Computed values

With r2SCAN+rVV10, we obtain for XeF2 on the fully Si–CH3 terminated Si(111) surface (molecular adsorbate, areal density 0.87 nm⁻²) (remark: the gap nearly closes, so it's sensitive to the cell and method; at best metastable, as a reacted form is lower in r2SCAN+rVV10) a min. nonbonded d(Xe···H), Xe in adsorbate, H in surface of 3.17 Å and a largest Δr(Xe–F) upon adsorption of 0.008 Å.